Simulation summary

r2SCAN+rVV10 gives the reaction Hf(MeCp)2Me(OMe) → Hf(MeCp)2(OMe)* + Me* (Hf(MeCp)2Me(OMe) = methoxo(methyl)bis(methylcyclopentadienyl)hafnium) on F-terminated amorphous HfO2 (6.7 F nm⁻²) (1.19 nm² supercell) (remark: this method missed its lab check on barriers; a lower path may exist; crowded by its periodic images; one patch of a glass that a learned potential made; the slab has a lower form) an Ea from the adsorbed state of 1.02 eV and an ETS relative to the separated reactants of -0.98 eV.
r2SCAN+rVV10 predicts that the reaction Ru(tmm)(CO)3 → Ru(tmm)(CO)2* + CO (Ru(tmm)(CO)3 = tricarbonyl(trimethylenemethane)ruthenium) on β-Si3N4(0001) with 6.0 Cl and 6.0 NH per nm² (1.50 nm² cell) (remark: not checked against measurements) has a reaction energy with the products still adsorbed, referenced to the separated reactants of 1.23 eV, an energy of the separated products relative to the separated reactants of 1.34 eV and an energy of desorption of the volatile product of 0.11 eV.
r2SCAN+rVV10 predicts that the reaction MoCl5 → MoCl4* + Cl* (opening one of the surface's Si-O bonds) on Cl-terminated α-cristobalite SiO2(101) (4.9 Cl/nm²) (1.63 nm² supercell) has a length of the Mo-O bond created by the reaction, measured in the product of 1.83 Å and a length of the Cl-Si bond created by the reaction, measured in the product of 2.02 Å.
transition-state theory on optB88-vdW//r2SCAN+rVV10 predicts that tris(tert-butoxy)(hydroxy)silane adsorbed on a full inhibitor layer of (dimethylamino)trimethylsilane (bound by SiMe3(NMe2) → SiC5H14N* + ½ H2; 1.9 per nm²), less one molecule per cell, on bare Ru(0001) (1.57 nm² cell, gas at 10 Pa) (remark: not checked against measurements; with estimated vibrations) has a lg θeq for molecular adsorption at 250 °C, with no reactions considered of -2.8.
transition-state theory on r2SCAN+rVV10 gives the reaction Ru(dmbd)(CO)2* + H2 → RuH(CO)2(dmbd·H)* on wurtzite CoO(0001) with 5.7 bridging OH per nm² (a model of cobalt's native oxide), carrying the product of Ru(dmbd)(CO)3 → Ru(dmbd)(CO)2* + CO (1.40 nm² periodic slab, gas held at 10 Pa) (remark: not checked against measurements; the product can fall back, so it assumes a further step that takes 1 s) a log10 of the net rate per site in s⁻¹ at 150 °C, ignoring competing reactions of -13.7, a log10 of the net rate per site in s⁻¹ at 250 °C, ignoring competing reactions of -10.6, a log10 of the net rate per site in s⁻¹ at 350 °C, ignoring competing reactions of -9.6 and a log10 of the net rate per site in s⁻¹ at 450 °C, ignoring competing reactions of -9.7.
rev-vdW-DF2//r2SCAN+rVV10 gives the reaction C8H17S* + H2 → OctSH + H* at a full inhibitor layer of 1-octanethiol (bound by OctSH → C8H17S* + ½ H2; 5.9 per nm²) on clean Mo(110) surface (1.54 nm² supercell) (remark: r2SCAN+rVV10 missed its lab check on layers' densities and losses) a reaction energy with the products still adsorbed, referenced to the separated reactants of 0.23 eV, an energy of the separated products relative to the separated reactants of 2.64 eV and an energy of desorption of the volatile product of 2.41 eV.
transition-state theory on optB88-vdW//r2SCAN+rVV10 gives the reaction HfCp(NMe2)3 → C11H22HfN3* + H* (by C-H scission; HfCp(NMe2)3 = (cyclopentadienyl)tris(dimethylamido)hafnium) on clean Ir(111) surface (1.02 nm² periodic slab, gas held at 10 Pa) (remark: r2SCAN+rVV10 missed its lab check on sticking probabilities; crowded by its periodic images) a log10 of the backward rate constant (s⁻¹) at 250 °C of 5.3 and a log10 of the reaction probability at 250 °C of 0.0.
rev-vdW-DF2//r2SCAN+rVV10 predicts that the reaction hexyne → C6H9* + H* (by C-H scission, on the surface's metal atoms; hexyne = 3-hexyne) on bare cubic TaN(100), distorted (1.54 nm² supercell) (remark: r2SCAN+rVV10 missed its lab check on barriers; a structure isn't fully relaxed; its electronic state is in doubt; the ideal slab's distortion is peculiar to this cell) has an Ea from the adsorbed state of 1.17 eV and an ETS relative to the separated reactants of -0.90 eV.
r2SCAN+rVV10 predicts that (benzene)(1,3-cyclohexadiene)ruthenium adsorbed on hydroxylated monoclinic ZrO2 (-111) surface with a bridging OH density of 4.5 nm⁻² (1.33 nm² supercell) has a μ_cell(after adsorption) − μ_cell(before adsorption), positive for the positive end outward of 0.39 e Å, a zero-point energy correction to the adsorption energy of 0.04 eV and an entropy of adsorption in the harmonic approximation at 250 °C and 1 bar of -194 J/(mol K).
transition-state theory on optB88-vdW//r2SCAN+rVV10 predicts that HfCl4 adsorbed on a full inhibitor layer of phenylphosphonic acid (bound by PhPO3H2 → PC6H6O3* + ½ H2; 4.7 per nm²), less one molecule per cell, on bare Cu(111) (1.48 nm² cell, gas at 10 Pa) (remark: not checked against measurements; it binds more strongly between the inhibitors; with estimated vibrations) has a lg θeq for molecular adsorption at 250 °C, with no reactions considered of -6.5.
transition-state theory on r2SCAN+rVV10 gives the reaction Al(iBu)3 → Al(iBu)2* + iBu* (Al(iBu)3 = triisobutylaluminium) at a full inhibitor layer of (dimethylamino)trimethylsilane (bound by SiMe3(NMe2) → SiC5H14N* + ½ H2; 2.0 per nm²) on clean W(110) surface (1.48 nm² periodic slab, gas held at 10 Pa) (remark: not checked against measurements; from a constrained structure, not a true saddle; the inhibitors move aside, over an unknown barrier; the product can fall back, so it assumes a further step that takes 1 s; with estimated vibrations) a log10 of the net rate per site in s⁻¹ at 150 °C, ignoring competing reactions of -22.3, a log10 of the net rate per site in s⁻¹ at 250 °C, ignoring competing reactions of -21.2 and a log10 of the net rate per site in s⁻¹ at 350 °C, ignoring competing reactions of -20.4.
transition-state theory on r2SCAN+rVV10 gives HfCl4 adsorbed on a full inhibitor layer of ethanol (bound by EtOH + OH* → C2H5O* + H2O; 3.4 per nm²) on amorphous MoO3 with 4.1 OH per nm² (a model of molybdenum's native oxide) (1.46 nm² cell) (remark: not checked against measurements; one patch of a glass that a learned potential made; with estimated vibrations) an Arrhenius activation energy of molecular desorption at 250 °C of 1.73 eV, a log10 A (s⁻¹), molecular desorption, 250 °C of 17.8, a log10 of the molecular desorption rate constant in s⁻¹ at 150 °C of -2.9, a log10 of the molecular desorption rate constant in s⁻¹ at 250 °C of 1.1 and a log10 of the molecular desorption rate constant in s⁻¹ at 350 °C of 3.8.
transition-state theory on rev-vdW-DF2//r2SCAN+rVV10 gives the reaction MoO2Cl2 → MoO2Cl* + Cl* at a full inhibitor layer of butanethiol (bound by BuSH + OH* → C4H9S* + H2O; 5.8 per nm²) on hydroxylated hexagonal La2O3(0001) slab with a surface OH concentration of 10.0 nm⁻² (1.20 nm² periodic slab, gas held at 10 Pa) (remark: not checked against measurements; from a constrained structure, not a true saddle; the slab has a lower form; the surface has many forms, and lower ones may exist; with estimated vibrations) a log10 of the first-order rate constant for reaction of the adsorbed species, in s⁻¹, at 400 °C of -1.0.
transition-state theory on HSE06-D3(BJ)//r2SCAN+rVV10 gives the reaction NiCp2 → NiC10H10* (in which the surface's Si-Si bond parts; NiCp2 = bis(cyclopentadienyl)nickel) on Si(100)-(2×1):H with one H per dimer atom (1.18 nm² periodic slab, gas held at 10 Pa) (remark: r2SCAN+rVV10 missed its lab check on sticking probabilities; a spin crossing wasn't calculated; its electronic state is in doubt; with estimated vibrations) a log10 of the net rate per site in s⁻¹ at 150 °C, ignoring competing reactions of -19.0, a log10 of the net rate per site in s⁻¹ at 250 °C, ignoring competing reactions of -15.4, a log10 of the net rate per site in s⁻¹ at 350 °C, ignoring competing reactions of -13.0 and a log10 of the net rate per site in s⁻¹ at 450 °C, ignoring competing reactions of -11.4.
transition-state theory on ωB97M-V//r2SCAN+rVV10 gives the reaction N-H* + Ru(PhEt)(Et-chd) → N-Ru(Et-chd)(PhEt·H)* (Ru(PhEt)(Et-chd) = (1-ethyl-1,4-cyclohexadiene)(ethylbenzene)ruthenium) on amorphous Si2N2O substrate exposing 1.7 NH2, 3.4 OH and 3.4 NH sites per square nanometer (1.18 nm² periodic slab, gas held at 10 Pa) (remark: r2SCAN+rVV10 missed its lab check on sticking probabilities; a lower path may exist; crowded by its periodic images; its edge-sharing tetrahedra may be unusually reactive; one patch of a glass that a learned potential made; the slab has a lower form; with estimated vibrations) a log10 of the first-order rate constant for reaction of the adsorbed species, in s⁻¹, at 250 °C of -10.7.
r2SCAN+rVV10 predicts that the reaction MoOCl3* + H2 → MoHCl3(OH)* on disordered RuO2 layer on Ru(0001), with 3.8 OH per nm² (a model of ruthenium's native oxide), carrying the product of O-H* + MoOCl4 → O-MoOCl3* + HCl (1.57 nm² supercell) (remark: not checked against measurements; one patch of a glass that a learned potential made) has an Ea from the adsorbed state of 1.19 eV, an ETS relative to the separated reactants of 1.07 eV and a reaction energy with the products still adsorbed, referenced to the separated reactants of 0.24 eV.